Calculated properties

α-cristobalite SiO2(101) surface with 4.9 single silanol groups per nm², surface O atom (bonded to Si, and to W of the adsorbate; 0.1 Å above the adsorbate-free surface's top heavy atom) beside the adsorbed product of the step O-WF5* + H2O2 → O-WF4(OOH)* + HF (earlier: WF6 binds at O-H and loses F as HF), at a coverage of 0.61/nm² by r²SCAN ΔSCF on r²SCAN+rVV10 geometries (remark: its lab check passed, but had no case like this; the product may have lower forms) → core-level O 1s binding energy (from the vacuum level of the adsorbate-free surface, calibrated to one measured line) 538.16 eV, core-level O 1s binding-energy shift (relative to the substrate's own line) 0.19 eV, initial-state part of the O 1s shift (relative to the substrate's own line) 0.95 eV, final-state (screening) part of the O 1s shift (relative to the substrate's own line) -0.76 eV
amorphous HfO2 with 6.7 OH per nm², O atom (bonded to C, and to Hf of the surface; accepting an H bond from O) of intact adsorbed HCHO, coverage 0.84 per nm² by r²SCAN ΔSCF on r²SCAN+rVV10 geometries (remark: its lab check passed, but had no case like this; one small patch, and a learned potential made the glass; at best metastable, as a reacted form is lower; a bond of the surface opens) → core-level O 1s binding energy (from the vacuum level of the adsorbate-free surface, calibrated to one measured line) 536.08 eV, core-level O 1s binding-energy shift (relative to the substrate's own line) 1.73 eV, initial-state part of the O 1s shift (relative to the substrate's own line) 0.58 eV, final-state (screening) part of the O 1s shift (relative to the substrate's own line) 1.15 eV
hydroxylated anatase TiO2(001) surface (4.7 terminal OH/nm²), surface O atom (bonded to H and Ti, and to Al of the adsorbate; donating an H bond to O; level with the adsorbate-free surface's top heavy atom) beside intact adsorbed AlCl3, at a coverage of 0.78/nm² by PBEsol ΔSCF on r²SCAN+rVV10 geometries (remark: its lab check passed, but had no case like this; the real surface's full reconstruction is left out) → core-level O 1s binding energy (from the vacuum level of the adsorbate-free surface, calibrated to one measured line) 537.23 eV, core-level O 1s binding-energy shift (relative to the substrate's own line) 1.55 eV